Calculated properties

compound	space group	case	functional	remark	result
polar orthorhombic (Pca21) Hf0.75Zr0.25O2 with Ga on 12.5% of the cation sites and compensating vacancies on 3.12% of the O sites	-	fully relaxed, single Hf21Zr7Ga4O62 SQS	hybrid DFT (HSE06)	not checked against measurements; the polar phase is strongly distorted	lattice parameter a 5.261 Å; unit-cell parameter b 5.018 Å; lattice parameter c 5.065 Å
reaction Zr(Cp)* → Zr* + (Cp)* on Al-terminated D023-ZrAl3(110)	-	-	optB88-vdW//rev-vdW-DF2	this method puts whole depositions too far uphill	reaction energy with each species adsorbed separately 1.96 eV
ordered In0.25Al0.75P	No. 215	B_i defect, atomically ordered alloy, each species in equilibrium with its pure elemental phase	hybrid DFT (HSE06)	a lower state may be missing; not checked against measurements	energy of defect formation with the Fermi level at the gap centre 3.50 eV; favored charge state for the Fermi level at the gap center 1 e; formation energy E_f of the defect with charge +3 for a Fermi level at the top of the valence band 1.40 eV; formation energy E_f of the defect with charge +1 for a Fermi level at the top of the valence band 2.29 eV; formation energy E_f of the defect with charge 0 for a Fermi level at the top of the valence band 4.02 eV; formation energy E_f of the defect with charge -1 for a Fermi level at the top of the valence band 5.91 eV
amorphous InGaZnO_x (In/Ga/Zn molar ratio 4/1/1)	-	O atom (bonded to 2 In and 1 Ga at 1.84 to 2.17 Å) (the lower in coupling of 2 such), melt-quench model no. 6, without defects	HSE06 on r2SCAN geometries	such values missed their lab check; a learned potential made the glass	C_Q (e²qQ/h) of ¹⁷O 5.02 MHz
P21/c ZrO2 with Se substituting for 3.12% of the anions	-	no applied stress or strain, modeled with a Zr32O62Se2 cell	DFT (PBEsol)	not checked against measurements	orientationally averaged ε∞ 5.70
diamond (C)	-	Be_C-V_C, total spin moment of 2 μB in the -2 charge state and 1 μB in the -3 charge state	DD-r2SCAN	an unsure charge correction; such values missed their lab check	vertical emission energy for recombination of a conduction band electron with the defect in charge state -2 0.32 eV; vertical optical ionization energy, electron to the conduction band, initial charge state -3 0.66 eV; vertical emission energy for radiative capture of a hole by the defect in charge state -3 4.93 eV; E_abs for hole photoemission to the valence band from q = -2 (vertical) 5.26 eV
a Ge dangling bond (backed by two Ge and one Si) near the interface of SiO2 on relaxed Si0.25Ge0.75(001)	-	0.5 Å into the Si0.25Ge0.75 from interface 2, total charge 0, reaction: Ge• + HCl → Ge-Cl + H	r2SCAN+rVV10	one path at one site in one model; the released atom ends up bonded, not free; more than one step, with one saddle converged; not checked against measurements	TS energy referenced to the separated reactants, neutral dangling bond and gas-phase HCl 0.45 eV
F diffusion along the Σ7 (321)[-111] symmetric tilt grain boundary in bcc W	-	-	DFT (PBEsol)	the same calculation in r2SCAN missed its lab check	migration activation energy Em of the F interstitial along [-111] 0.41 eV; migration activation energy Em of the F interstitial along [1-45] 3.23 eV
amorphous-phase InGaZnO4	-	O atom (neighbours Ga at 1.92 Å (which has 4 O), In at 2.12 Å (5 O), Zn at 2.19 Å (4 O), In at 2.29 Å (4 O); 2.54 Å from the defect) at an O vacancy holding one H (charge -1; as H on metal; the missing O was bonded to 3 In and 1 Zn; nearest metals In at 1.7 Å, Zn at 1.7 Å, In at 2.1 Å, In at 2.5 Å and Ga at 3.6 Å)	DFT (r2SCAN)	such values missed their lab check; a learned potential made the glass; it may ionize in a larger cell; metals trap two of the electrons, and in HSE06 such forms are almost never as stable as charge +1	C_Q (e²qQ/h) of ¹⁷O 2.95 MHz; asymmetry parameter η of the electric field gradient tensor 0.58
amorphous InGaZnO_x (In/Ga/Zn molar ratio 1/4/1)	-	O atom (bonded to 1 In and 2 Ga at 1.84 to 2.12 Å), melt-quench model no. 5, without defects	DFT (r2SCAN)	such values missed their lab check; a learned potential made the glass	C_Q (e²qQ/h) of ¹⁷O 5.71 MHz; asymmetry parameter η of the electric field gradient tensor 0.45
clean Al(111)	-	ordered monolayer of the alcohol C8H18O (R-OH → RO* + ½ H2, R = octyl), 3.63 molecules/nm², 1 per cell	optB88-vdW on rev-vdW-DF2 geometries	not checked against measurements; a thicker slab binds a little more weakly	reaction energy per molecule relative to the uncoated surface and gas-phase molecules (negative = favorable) -2.09 eV
free-standing (101) slab of tetragonal (P42/nmc) HfO2 with 5 cation layers	-	orientation given for a 3.6 × 3.6 × 5.2 Å bulk cell, each surface carrying 3 adsorbed H2O per 45 Å²	r2SCAN on r2SCAN+rVV10 geometries	the same calculation in r2SCAN+rVV10 missed its lab check; the bare film is only metastable; it may have no barrier to the lower form; only metastable	mean H2O uptake energy per molecule, relative to the adsorbate-free film (negative if downhill) -1.302 eV
an extra Sc atom in organosilicate glass (SiCOH) with one methyl group to each Si	-	mean over cells' lowest sites	DFT (r2SCAN)	not checked against measurements; the glass is a bond-switching model	E(2+/+) - E_VBM 1.62 eV; E(+/0) - E_VBM 4.63 eV
aqueous hydrolysis of the silicon–nitrogen bond by H2O in silicon nitride modeled as the SiF3-NHSiF3 cluster	-	in neat water with 3 additional explicit waters, associative route	r2SCAN-D4/SMD//B3LYP-D4	this method missed its lab check	G(reactant complex) − G(separated reactants) at 25 °C 13.0 kJ mol⁻¹; ΔG‡(TS1) vs. separated reactants (Si–O formation, 25 °C) 19.2 kJ mol⁻¹; ΔG of the first intermediate (adduct) vs. separated reactants at 25 °C -20.3 kJ mol⁻¹; ΔG of the second intermediate vs. separated reactants (adduct, 25 °C) -26.2 kJ mol⁻¹; ΔG(separated reactants → TS3) at 25 °C with 2 H transfers in TS3 3.1 kJ mol⁻¹; Gibbs free energy change for forming the third intermediate (adduct) from the isolated reactants at 25 °C -13.9 kJ mol⁻¹
oxygen vacancy in amorphous In–Ga–Zn–O (In:Ga:Zn = 1:1:2)	-	averaged over 3 sites with 1 In and 2 Zn around the O site	hybrid DFT (HSE06)	a learned potential made the glass; not checked against measurements; the RPA puts such levels lower in energy; some of its traps are shallow in r2SCAN, and may ionise in a larger cell	E_CBM - E(2+/0) -0.10 eV; thermodynamic transition level ε(+2/0) measured downwards from the CBM, after any downhill hop in each charge state -0.02 eV
4H-SiC	No. 186	P_Si-C_i, lowest-energy configuration for each charge state	hybrid DFT (HSE06)	not checked against measurements	relaxation volume for q = -1, EF at the VBM 10.1 Å^3; trace of the relaxation volume tensor for q = -1, EF at the CBM 9.7 Å^3; slope of defect formation energy vs. (001) biaxial tensile strain, charge state -1, Fermi level at VBM -340 meV/%; rate of change of the formation energy with uniaxial-stress tensile strain along [100], q = -1, Fermi energy at the valence band edge, lowest value over orientations -234 meV/%; maximum strain derivative of the defect formation energy over orientations, uniaxial tension along [100], charge state -1, Fermi level at the VBM 64 meV/%
one N atom on free-standing monolayer 1H-MoS2 with O in place of one S of the upper face	-	where it lands from below	rev-vdW-DF2 on r2SCAN+rVV10 geometries	-	total spin magnetic moment 1 Bohr magnetons
H interstitial in an amorphous In-Sn mixed oxide (In:Sn = 1:1 by moles of metal)	-	over 12 sampled electron-trap-capable sites, EC − EF = 0 eV	HISS	a learned potential made the glass; not checked against measurements	fraction of sites for which q = +1 is the stable charge state 92 %; fraction of sites for which q = -1 is the stable charge state 8 %
amorphous-phase In2O3	-	O atom (bonded to 3 In; 2.77 Å from the defect) at interstitial H (charge -1; as a hydroxyl; nearest metals In at 2.5 Å, In at 2.7 Å, In at 2.9 Å, In at 2.9 Å and In at 3.1 Å)	DFT (r2SCAN)	such values missed their lab check; a learned potential made the glass; the structure isn't a minimum in HSE06; it may ionize in a larger cell; metals trap two of the electrons, and in HSE06 such forms are almost never as stable as charge +1	C_Q (e²qQ/h) of ¹⁷O 5.34 MHz; asymmetry parameter η of the electric field gradient tensor 0.23
VAl3	I4/mmm	D022 structure, in shear on (001) along [010], other stresses relaxed	DFT (r2SCAN)	-	true shear stress τ at γ = 21% 18.7 GPa
fourth transition state in the aqueous cleavage of the Si-O bond of SiF3-OAl(OH)2(H2O) (a cluster model of a silicate of Al) by HF2⁻	-	3 further explicit waters, etchant at 1 mol/L, associative path; at this point: Si-O breaks	ωB97M-V/SMD//B3LYP-D4	-	Si-O WBO (bond to leaving group) 0.05; partial charge on the central Si from IAO population analysis 2.08 e; partial charge on the leaving oxygen from intrinsic atomic orbital analysis -0.97 e
rhombohedral LiNbO3	No. 161	Mn_Nb defect	DD-RSH-CAM	less sure for a partly filled d or f shell; this method missed its lab check	E(-/2-) - E_VBM 2.62 eV; E_CBM - E(-/2-) 3.57 eV; E(2-/3-) - E_VBM 3.60 eV; E_CBM - E(2-/3-) 2.60 eV
SiCl2* on CsCl-structured RuSi(110), Ru/Si-terminated, precovered with 14.4 Si nm⁻²	-	surface cell area 0.97 nm²	r2SCAN+rVV10//rev-vdW-DF2	the same calculation in rev-vdW-DF2 missed its lab check on clean surfaces; the surface itself rearranges	adsorption energy, with more negative values meaning stronger binding -2.08 eV; coverage-induced change in adsorption energy from the clean surface (positive if weaker) 0.80 eV
rutile (TiO2)	-	Fe_Ti defect, total spin moment of 5 μB in the -1 charge state and 4 μB in the -2 charge state	DD-r2SCAN	depends on the cell's size; the host also self-traps holes; such values missed their lab check	vertical emission energy for radiative capture of a hole by the defect in charge state -2 1.94 eV